Calculated properties

Q: What does ωB97M-V/SMD//B3LYP-D4 give for the intermediate in the aqueous cleavage of the In-O bond of In(OH)2(H2O)-OZn(OH)(H2O)2 (a cluster model of an oxide of In, Ga, Zn or Sn, such as IGZO or ITO) by HF with H3O⁺ (3 further explicit waters, etchant at 1 mol/L, its parts already together, a path on which the metal first binds the new group; at this point: with the bond whole and a new group other than water on the metal)?
A: The In–O(leaving group) Wiberg bond index is 0.41, the partial charge on the central In from IAO population analysis is 1.58 e, the IAO partial charge of the leaving oxygen atom is -1.02 e and the WBI(In–F, new bond) is 0.43.

Task: estimate the ωB97M-V/SMD//B3LYP-D4 result for TS2 for In–O bond cleavage in In(OH)F(H2O)-OIn(OH)2(H2O) (In2O3 cluster model) by aqueous HF2⁻ (3 further explicit waters, etchant at 1 mol/L, a path on which the metal first binds the new group; at this point: In-F forms).
Answer: In–O(leaving group) Wiberg bond index 0.38, partial charge on the central In from IAO population analysis 1.61 e, IAO partial charge of the leaving oxygen atom -0.91 e and WBI(In–F, forming) 0.10

Q: What does ωB97M-V/SMD//B3LYP-D4 give for the third transition state in the aqueous cleavage of the In-O bond of [In(OH)3-OSi(OH)3]⁻ (a cluster model of a silicate of In) by HF2⁻ (3 further explicit waters, etchant at 1 mol/L, a path on which the metal first binds the new group; at this point: In-O breaks and 2 H transfers) (remark: continuum solvation is poor at so high a charge)?
A: The In–O(leaving group) Wiberg bond index is 0.20, the partial charge on the central In from IAO population analysis is 1.55 e and the IAO partial charge of the leaving oxygen atom is -0.95 e.